Simulation summary

## rhombohedral Ni3S2, (0001) facet, 7.1 Å film
DFT (PBE) results
surface energy σ: 1.22 J/m²

## Ga2AlAs3 [P3m1], (11-20) surface, 8.0 Å film
r2SCAN meta-GGA results
surface energy σ: 0.76 J/m²

## Ta2NbP3 [P-62m], (10-10) surface, 4.9 Å film
PET-OMat-S (machine-learned potential) results
surface energy σ: 2.15 J/m²

## ordered Ta0.5Nb1.5VN3 [P-62m, no. 189], (10-10) facet, 13.0 Å film
MS2 results
remark: doubtful: it includes the strain energy of another functional's geometry
surface energy σ: 3.09 J/m²

## Ti2Hf2CN [Cmmm, no. 65], (010) facet, 15.3 Å film
DFT (PBE) results
surface energy σ: 2.39 J/m²

## iridarsenite (IrAs2) [P21/c], (001) surface, 11.4 Å film
DFT (PBE) results
remark: doubtful: it includes the strain energy of another functional's geometry
surface energy σ: 1.19 J/m²

## CsCl-type CsI [Pm-3m, no. 221], (110) facet, 12.7 Å film
DFT-LDA results
remark: doubtful: it includes the strain energy of another functional's geometry
surface energy σ: 0.20 J/m²

## VTa2C3 [C2/c, no. 15], (010) facet, 4.6 Å film
DFT (PBE) results
remark: doubtful: it includes the strain energy of another functional's geometry
surface energy σ: 3.28 J/m²

## Li2ZnSi3 [P3m1], (11-20) surface, 4.1 Å film
DFT (PBEsol) results
remark: doubtful: it includes the strain energy of another functional's geometry
surface energy σ: 0.97 J/m²

## Ni2CoMn [Pmmm, no. 47], (110) facet, 6.2 Å film
MEAM (force field) results
surface energy σ: 1.59 J/m²

## AlGaTlP3 [Imm2, no. 44], (010) facet, 8.0 Å film
r2SCAN+D3(BJ) results
remark: doubtful: it includes the strain energy of another functional's geometry
surface energy σ: 0.90 J/m²

## Zr2CSi [Pmc21, no. 26], (010) facet, 15.1 Å film
PET-OMat-S (machine-learned potential) results
surface energy σ: 1.90 J/m²

## bcc Fe [Im-3m], (110) surface, 12.0 Å film
CHGNet 0.3.0 (machine-learned potential) results
surface energy σ: 1.16 J/m²
experiment: Fe (Im-3m): mean surface energy = 2.1 J/m² (generally measured just below the melting point)

## Pb3SSeTe [Imm2, no. 44], (010) facet, 6.3 Å film
DFT (PBE) results
surface energy σ: 0.08 J/m²

## BaN2 [C2/c], (010) surface, 4.4 Å film
optB88-vdW results
surface energy σ: 0.92 J/m²

## CoNi2Si6 [P-3m1], (11-20) surface, 7.5 Å film
PET-OMat-S (machine-learned potential) results
surface energy σ: 1.37 J/m²

## Ta2O5 [Cmmm, no. 65], (010) facet, 19.4 Å film
r2SCAN+rVV10 results
remark: doubtful: it includes the strain energy of another functional's geometry
surface energy σ: 0.93 J/m²

## ordered In0.4Ga0.6As [C2, no. 5], (100) facet, 18.5 Å film
MACE-MPA-0 (machine-learned potential) results
surface energy σ: 0.71 J/m²

## GeSiCSn [R3m, no. 160], (11-20) facet, 5.6 Å film
DFT (PBEsol) results
surface energy σ: 1.23 J/m²

## AuPdSn2 [P-3m1], (11-20) surface, 6.3 Å film
DFT (PBE) results
surface energy σ: 0.75 J/m²

## HfCu2P2 [P-3m1, no. 164], (0001) facet, 18.3 Å film
DFT (PBEsol) results
surface energy σ: 0.76 J/m²

## ordered Sc0.5Ga0.5N [R-3m, no. 166], (10-10) facet, 5.4 Å film
SevenNet-0 (machine-learned potential) results
surface energy σ: 1.18 J/m²

## half-Heusler PtYSb, (110) facet, 9.2 Å film
r2SCAN+rVV10 results
surface energy σ: 1.43 J/m²

## CuLiClBr [P3m1, no. 156], (11-20) facet, 3.9 Å film
r2SCAN meta-GGA results
surface energy σ: 0.15 J/m²

## Sn2MgBr6 [P-31m, no. 162], (10-10) facet, 18.2 Å film
DFT-LDA results
surface energy σ: 0.25 J/m²

## TaW2 [P-3m1, no. 164], (10-10) facet, 15.8 Å film
EAM (force field) results
surface energy σ: 2.83 J/m²

## rock-salt ZnO [Fm-3m], (110) surface, 4.6 Å film
MACE-MPA-0 (machine-learned potential) results
surface energy σ: 1.56 J/m²

## FeB-type TiSi [Pnma, no. 62], (100) facet, 9.7 Å film
CHGNet 0.3.0 (machine-learned potential) results
surface energy σ: 1.57 J/m²

## hcp Zn [P63/mmc, no. 194], (10-10) facet, 13.7 Å film
PET-OMat-S (machine-learned potential) results
surface energy σ: 0.57 J/m²
experiment: Zn (P63/mmc): mean surface energy = 0.83 J/m² (at melting point)

## VIrO4 [Cmmm], (100) surface, 9.4 Å film
PET-OMAD-S (machine-learned potential) results
surface energy σ: 1.22 J/m²

## Cu2Sb-type AlMnGe [P4/nmm, no. 129], (100) facet, 7.7 Å film
DFT-LDA results
remark: doubtful: it includes the strain energy of another functional's geometry
surface energy σ: 1.74 J/m²

## MoW2Si6 [Fmmm, no. 69], (010) facet, 3.9 Å film
DFT (PBE) results
surface energy σ: 2.35 J/m²